First-principles data

| Formula | Symmetry | System | Method | Result |
|---|---|---|---|---|
| orthorhombic Al1 Au3 Y4 | Pmm2 | neutral v<sub>Y</sub> defect (next to 4 Al and 3 Au), 32-atom cell, from the pure elements | PBEsol | defect formation energy 2.44 eV |
| SrMo2Si2C | P4/mmm | neutral Mo interstitial, 24-atom cell, from the pure elements | PET-OMat-S (machine-learned potential) | defect formation energy 4.16 eV |
| tetragonal C5 Nb1 Ta2 V2(110) slab | I4/mmm | 4.3 Å film | r2SCAN+SOC | D(E) averaged from about 0.2 eV below to about 0.2 eV above E<sub>F</sub> 0.426 states/eV per atom |
| trigonal Co1 Mo2 Ni2 Si4(10-10) slab | P-3m1 | 6.5 Å film | r2SCAN | surface energy σ 1.94 J/m^2 |